{"formula": "3R-WS2", "sg": "R3m, #160", "case": "two-dimensional crystal, 4 monolayers", "xc": "rev-vdW-DF2", "remark": "doubtful", "CBM depth below vacuum [eV]": 4.08}
{"formula": "Bi4Sb2Se3Te6", "sg": "Cm", "case": "sheet, 2 layers", "xc": "PBE+D3(BJ)", "effective mass of electrons [m_e]": 0.09}